DFT results

Sr2MgPd4Sb3 (P-4m2), neutral Sb vacancy (5-fold site), 30-atom cell, from the pure elements; PET-MAD-S 1.6 (machine-learned potential); energy of formation: 2.82 eV
MnFe14Co (Cmmm, orthorhombic), neutral missing Fe atom (site 3 of 6), 32-atom cell, from the pure elements; DFT (r2SCAN) (remark: doubtful); energy of formation: 1.86 eV
Zr4N (Pm-3m, cubic), neutral missing N atom, 40-atom cell, N-rich; DFT (r2SCAN); energy of formation: 4.21 eV
Zr4O (R-3, rhombohedral), neutral native Zr interstitial, 30-atom cell, Zr-rich; DFT (PBEsol); energy of formation: 2.84 eV
Mg3Cd2Zn3S8 (Pm, monoclinic), neutral missing Zn atom (site 2 of 3), 32-atom cell, from the pure elements; MACE-MPA-0 (machine-learned potential) (remark: doubtful: the cell, or its vacuum, may be too small for this result); energy of formation: 3.50 eV
LaPd9In2 (P4/mmm), neutral La-on-In antisite, 24-atom cell, from the pure elements; DFT (PBEsol); energy of formation: -1.42 eV
Ag2MnGeS4 (I-4, tetragonal), neutral Cu interstitial, 32-atom cell, from the pure elements; DFT (PBEsol); energy of formation: 1.11 eV
ordered K0.8Na0.2At (R-3m, rhombohedral), neutral missing At atom (site 2 of 3), 30-atom cell, from the pure elements; hybrid DFT (HSE06) (remark: doubtful: it includes the strain energy of another functional's geometry); energy of formation: 3.86 eV
beta1-K2UF6, neutral H interstitial, 27-atom cell, from the pure elements; OFR2 (remark: doubtful: it includes the strain energy of another functional's geometry); energy of formation: 1.61 eV
HfGe (Fm-3m, cubic), neutral missing Hf atom, 32-atom cell, Ge-rich; DFT (PBEsol); energy of formation: 2.49 eV
InGa4AsSb4 (R3m, rhombohedral), neutral native Ga interstitial, 30-atom cell, from the pure elements; rMS-RPBEl (remark: doubtful: it includes the strain energy of another functional's geometry); energy of formation: 1.54 eV
La2Ir3PdAl4 (P-4m2, tetragonal), neutral Al antisite on the Pd site, 40-atom cell, from the pure elements; OFR2 (remark: doubtful: it includes the strain energy of another functional's geometry); energy of formation: 1.18 eV
TeSe2 (C2), neutral Te vacancy, 24-atom cell, Te-rich; rVV10; energy of formation: 1.34 eV
SrPtIn4 (P21/m, monoclinic), neutral native In interstitial, 24-atom cell, from the pure elements; SevenNet-l3i5 (machine-learned potential); energy of formation: 1.02 eV
Mo6IrCu (Pm-3), neutral Mo-on-Ir antisite, 32-atom cell, from the pure elements; DFT (r2SCAN); energy of formation: 0.93 eV
Zn6S3Se2Te (Cm), neutral Te-on-S antisite (site 1 of 3), 36-atom cell, from the pure elements; DFT (LDA) (remark: doubtful: it includes the strain energy of another functional's geometry); energy of formation: 1.10 eV
Ge7S3Se2Te2 (Cm), neutral Se-on-Ge antisite (site 5 of 7), 42-atom cell, from the pure elements; hybrid DFT (HSE06) (remark: doubtful: it includes the strain energy of another functional's geometry); energy of formation: 1.01 eV
half-Heusler TiPdGe, neutral missing Ge atom, 48-atom cell, from the pure elements; DFT (PBEsol); energy of formation: 4.22 eV
In3Ga4Sb7 (I-4m2), neutral Sb vacancy (site 3 of 4), 28-atom cell, from the pure elements; hybrid DFT (HSE06) (remark: doubtful: it includes the strain energy of another functional's geometry); energy of formation: 3.43 eV
Ti3GeN (Cmcm, orthorhombic), neutral native N interstitial, 30-atom cell, from the pure elements; DFT (r2SCAN); energy of formation: 0.05 eV
ordered Hg0.5Zn0.5Te (P1, triclinic), neutral missing Te atom (site 2 of 6), 24-atom cell, from the pure elements; hybrid DFT (HSE06); energy of formation: 1.70 eV
Ge5Si (C2), neutral Cu interstitial, 48-atom cell, Si-rich; hybrid DFT (HSE06) (remark: doubtful: it includes the strain energy of another functional's geometry); energy of formation: 1.09 eV
MgV3O4F4 (Pm, monoclinic), neutral missing O atom (site 3 of 4), 24-atom cell, from the pure elements; MS-B86bl (remark: doubtful: it includes the strain energy of another functional's geometry); energy of formation: 3.91 eV
Ca2PbI6 (P-31m), neutral Ca vacancy, 27-atom cell, from the pure elements; MACE-MPA-0+D3(BJ) (machine-learned potential); energy of formation: 6.17 eV
RhCu5 (Cmmm, orthorhombic), neutral Rh antisite on the Cu site (site 3 of 3), 36-atom cell, Cu-rich; DFT (PBEsol); energy of formation: 0.16 eV
LiH3Se2O6 (P1, triclinic), neutral native Se interstitial, 72-atom cell, from the pure elements; DFT (LDA) (remark: doubtful: it includes the strain energy of another functional's geometry); energy of formation: 1.65 eV
LiBa3Ta2O9 (P-3m1, trigonal), neutral missing Ba atom (site 1 of 2), 30-atom cell, from the pure elements; DFT (LDA) (remark: doubtful: it includes the strain energy of another functional's geometry); energy of formation: 10.54 eV
La9Co2Sn3 (P-3m1), neutral La vacancy (14-fold site), 28-atom cell, from the pure elements; hybrid DFT (HSE06) (remark: doubtful: it includes the strain energy of another functional's geometry); energy of formation: 2.00 eV
CrN2 (P63/mmc), neutral N vacancy, 54-atom cell, N-rich; DFT (PBEsol); energy of formation: 2.77 eV
TaWSe3Te (P3m1, trigonal), neutral Se antisite on the Ta site (next to 6 Se), 36-atom cell, from the pure elements; r2SCAN+rVV10 (remark: doubtful: the cells may differ in a second way, such as a distortion that only some of them made, so their differences needn't come from the stated change); energy of formation: 3.58 eV
Y6ScAlN8 (P2/m, monoclinic), neutral missing N atom (site 4 of 4), 32-atom cell, from the pure elements; DFT (r2SCAN); energy of formation: 4.02 eV
NbWMo6 (P4/mmm, tetragonal), neutral missing Nb atom, 32-atom cell, from the pure elements; PET-OMAD-S (machine-learned potential); energy of formation: 3.57 eV